Simulation summary

## copper at the Σ3 (112)[1-10] symmetric tilt grain boundary in fcc iridium, one solute atom per 0.72 nm²
r2SCAN meta-GGA results
remark: this method missed its lab check
impurity segregation energy from substitutional solution in bulk iridium, energetically most favourable site (negative if bound): -0.22 eV

## phosphorus at the coincidence-lattice interface of iridium (111) with the nitrogen-terminated (111) face of TiN, one solute atom per 1.02 nm², matched at 16:13 surface cells, rotated by 13.9°, TiN strained by 0.8% and 0.8%
DFT (PBEsol) results
remark: not checked against measurements; an idealized interface, with no sites tried inside the TiN
impurity segregation energy from substitutional solution in bulk iridium, energetically most favourable site (negative if bound): -2.45 eV